Computed values

[WC] tetragonal ZnAg in I41/amd: density of states within about 0.2 eV of the Fermi level = 0.177 states/eV per atom, mean Fermi velocity = 12.91 10⁵ m/s
[LDA] CrB-type ScSi in Cmcm, pressure: 5 GPa: density of states within about 0.2 eV of the Fermi level = 0.506 states/eV per atom, mean Fermi velocity = 4.357 10⁵ m/s
[GGA-PBEsol] WC-type ZrTe, uniaxial strain ε = +1.5% along [11-20]: density of states within about 0.2 eV of the Fermi level = 0.154 states/eV per atom, mean Fermi velocity = 2.666 10⁵ m/s, energy relative to the unstrained cell = 1.543 meV/atom, uniaxial stress, positive in tension = 1.376 GPa
[r²SCAN] rhombohedral CrZnSn2O6 in R3: density of states within about 0.2 eV of the Fermi level = 0.173 states/eV per atom, spin polarisation near the Fermi level = 64.71 %, largest spin moment on one atom = 2.987 μB
[LDA (VWN)] monoclinic RuAl in P2/m: density of states within about 0.2 eV of the Fermi level = 0.562 states/eV per atom
[rSCAN] Ba2PdCu in R3m: density of states within about 0.2 eV of the Fermi level = 0.855 states/eV per atom, mean Fermi velocity = 3.473 10⁵ m/s
[HSE] NiPdZn5 in P4/mmm: density of states within about 0.2 eV of the Fermi level = 0.320 states/eV per atom
[vdW-DF-cx] orthorhombic Ti2MoAlN2 in Imm2, pressure: 16 GPa: density of states within about 0.2 eV of the Fermi level = 0.613 states/eV per atom
[r²SCAN] MoPt2-type VPt2, biaxially strained by -0.75% in the (010) plane: density of states within about 0.2 eV of the Fermi level = 0.636 states/eV per atom, mean Fermi velocity = 5.053 10⁵ m/s, energy relative to the unstrained cell = 1.760 meV/atom, mean in-plane stress, positive in tension = -2.551 GPa
[HSE] Pt3In in Cmmm: density of states within about 0.2 eV of the Fermi level = 0.351 states/eV per atom, mean Fermi velocity = 6.131 10⁵ m/s
[r2SCAN+SOC] orthorhombic TiV6Ga in Amm2: density of states within about 0.2 eV of the Fermi level = 1.167 states/eV per atom
[LDA] rhombohedral Zr2GaN in R3m: density of states within about 0.2 eV of the Fermi level = 0.405 states/eV per atom, mean Fermi velocity = 4.296 10⁵ m/s
[GGA-PBEsol] rhombohedral Hf3TaN3 in R3m: density of states within about 0.2 eV of the Fermi level = 0.453 states/eV per atom
[GGA-PBEsol] cubic TaRhNi4 in F-43m, biaxially strained by +1.5% in the (001) plane: density of states within about 0.2 eV of the Fermi level = 1.150 states/eV per atom, energy relative to the unstrained cell = 7.231 meV/atom, mean in-plane stress, positive in tension = 6.281 GPa
[HSE] rhombohedral InGa3N2As2 in R3m: density of states within about 0.2 eV of the Fermi level = 0.111 states/eV per atom
[r²SCAN] monoclinic ordered Nb2In0.5Ga0.5 in C2/m: density of states within about 0.2 eV of the Fermi level = 0.879 states/eV per atom, shear modulus (Hill average) = 55.27 GPa, Young's modulus (Hill average) = 148.3 GPa, Poisson's ratio (Hill average) = 0.341, longitudinal speed of sound in a polycrystal = 5.209 km/s, transverse speed of sound in a polycrystal = 2.556 km/s
[GGA-PBEsol] Sc3Sb2Se in P-3m1: density of states within about 0.2 eV of the Fermi level = 0.355 states/eV per atom, shear modulus (Hill average) = 44.04 GPa, Young's modulus (Hill average) = 110.9 GPa, elastic constant C11 = 128.6 GPa, elastic constant C12 = 40.32 GPa, elastic constant C13 = 58.36 GPa
[TM] tetragonal CdCuOS in P4/nmm, biaxially strained by +1.5% in the (100) plane: density of states within about 0.2 eV of the Fermi level = 0.250 states/eV per atom
[LDA] WC-type TaC, [11-20], [1-100] shear strain component = +1.12%: density of states within about 0.2 eV of the Fermi level = 0.790 states/eV per atom, mean Fermi velocity = 3.834 10⁵ m/s, energy relative to the unstrained cell = 0.780 meV/atom, shear stress = 1.981 GPa
[GGA-PBEsol] orthorhombic Ta5Al in Cmmm: density of states within about 0.2 eV of the Fermi level = 0.924 states/eV per atom, shear modulus (Hill average) = 63.10 GPa, Young's modulus (Hill average) = 170.6 GPa, Drude plasma energy (mean over directions) = 4.524 eV, resistivity times mean free path, ρλ (mean over directions) = 9.734 10⁻¹⁶ Ω m², Poisson's ratio (Hill average) = 0.352
[HSE12s] trigonal Ru2NiAl3 in P-3m1: density of states within about 0.2 eV of the Fermi level = 0.180 states/eV per atom
[vdW-DF3-opt1] orthorhombic WPdPt in Cmcm, (100) in-plane biaxial strain of +3.6%, no out-of-plane cell relaxation: density of states within about 0.2 eV of the Fermi level = 0.686 states/eV per atom
[HSE] MnP-type NiSi in Pnma, uniaxial strain ε = +0.75% along [010]: density of states within about 0.2 eV of the Fermi level = 0.179 states/eV per atom, energy relative to the unstrained cell = 0.367 meV/atom, uniaxial stress, positive in tension = 1.141 GPa
[HSE] tetragonal YTiWIr2 in I-4m2: density of states within about 0.2 eV of the Fermi level = 0.560 states/eV per atom
[BEEF-vdW] orthorhombic La2ZrScGe2 in Immm, pressure: 4 GPa: density of states within about 0.2 eV of the Fermi level = 1.334 states/eV per atom
[AM05] monoclinic Y2PdSn3 in Cm: density of states within about 0.2 eV of the Fermi level = 0.610 states/eV per atom
[BEEF-vdW] tetragonal Pt2Cu5Ni in I4/mmm, biaxially strained by -2% in the (100) plane (remark: doubtful: the average over energy may be far from the value at the Fermi level itself, and can even change the other way): density of states within about 0.2 eV of the Fermi level = 0.721 states/eV per atom
[AM05] trigonal Ta2W3Ti4 in P-3m1 (remark: doubtful): density of states within about 0.2 eV of the Fermi level = 1.640 states/eV per atom
[GGA-PBEsol] cubic Zn2CuAs in Fm-3m: density of states within about 0.2 eV of the Fermi level = 0.222 states/eV per atom, mean Fermi velocity = 8.207 10⁵ m/s, Drude plasma energy (mean over directions) = 5.805 eV, resistivity times mean free path, ρλ (mean over directions) = 14.84 10⁻¹⁶ Ω m²
[r2SCAN+rVV10] monoclinic CoInSi in P21/m, biaxially strained by +1% in the (010) plane: density of states within about 0.2 eV of the Fermi level = 0.517 states/eV per atom, energy relative to the unstrained cell = 2.125 meV/atom, mean in-plane stress, positive in tension = 2.239 GPa
[M06-SX] monoclinic TaRh in P21/m: density of states within about 0.2 eV of the Fermi level = 0.402 states/eV per atom, mean Fermi velocity = 7.507 10⁵ m/s
[LDA] Nb3Te2 in I4/mmm, +2% biaxial strain in the (001) plane, other dimensions held: density of states within about 0.2 eV of the Fermi level = 0.559 states/eV per atom